DFT results

hybrid DFT (HSE06) gives Bi2O6SrZr (R3) (at p = 2 GPa) a calculated energy gap of 4.2 eV.
hybrid DFT (HSE06) predicts that Al2InTi3 (P4/mmm) has a calculated energy gap of 0.0 eV.
hybrid DFT (HSE06) gives GeSc4Sn3Ta4 (I4mm) a calculated energy gap of 0.0 eV.
hybrid DFT (HSE06) gives ZrTi5O2 (Imm2) a calculated energy gap of 0.0 eV.
Experimentally, unstrained Si (BC8, Ia-3) has a band gap of 0.03 eV (direct). MS-B86bl gives BC8 Si (sheared by +3.6% between the [001] and [110] axes) a calculated energy gap of 0.0 eV.
LDA+U gives F6InSbV (P3) (under biaxial strain of +2% in the (0001) plane) a calculated energy gap of 1.8 eV.
r²SCAN+D3(BJ)-ATM gives NbO10P2Sb (P4mm) (under biaxial strain of +1.6% in the (001) plane) a calculated energy gap of 2.0 eV.
hybrid DFT (HSE06) gives I4In2Sr (C2/m) (under biaxial strain of -1.6% in the (010) plane) a calculated energy gap of 2.7 eV.
mTASK predicts that Na4AuHCl2 (P2/m) has a calculated energy gap of 4.4 eV.
DFT (PBEsol) predicts that GeO4Si (Cmmm) has a calculated energy gap of 3.0 eV.
HSE12 gives CuMoO4-III (P-1) (remark: not the ground state) a calculated energy gap of 3.5 eV.
hybrid DFT (HSE06) gives CHf2Mg (R3m) a calculated energy gap of 0.0 eV.
N12-SX predicts that InSTeY (R3m) has a calculated energy gap of 1.6 eV.
DFT (r2SCAN) predicts that LaNb2Ru3 (P4/mmm) (+1.6% biaxial strain in the (100) plane) has a calculated energy gap of 0.0 eV.
r²SCAN+D3(BJ) predicts that Rb2Pd3Se4 (Fmmm) has a calculated energy gap of 1.0 eV.
mTASK predicts that BiGaO3 (Cm) (at 9 GPa) has a calculated energy gap of 3.4 eV.
Measurements on unstrained La2O3 (P-3m1) find a band gap of 5.4 eV. DFT (r2SCAN) gives hexagonal La2O3 (under uniaxial strain of -3% in the [11-20] direction) a calculated energy gap of 4.1 eV.
hybrid DFT (HSE06) gives Lu3SnC (Pm-3m) a calculated energy gap of 0.0 eV.
hybrid DFT (HSE06) predicts that As2B3Sb (I-4m2) (+2% biaxial strain parallel to (001), zero out-of-plane strain) has a calculated energy gap of 1.4 eV.
r²SCANh predicts that C5Si4Ti (I-4) (under biaxial strain of +3.6% in the (001) plane) has a calculated energy gap of 2.7 eV.
r²SCAN0 gives BMg3N3 (P4/mmm) (under biaxial strain of +1.5% in the (001) plane) a calculated energy gap of 2.1 eV.
HISS+SOC gives HfMoS2Te2 (P3m1) a calculated energy gap of 0.0 eV.
DFT (LDA) predicts that In4NPAs2 (P3m1) (-1.5% biaxial strain in the (10-10) plane) has a calculated energy gap of 0.0 eV.
hybrid DFT (HSE06) predicts that In2GeS (I-42d) has a calculated energy gap of 0.6 eV.